Computed values

Compound  Space group  Theory  E_f [eV/atom]
MnCrSeS  Cm  r²SCAN+rVV10  -0.9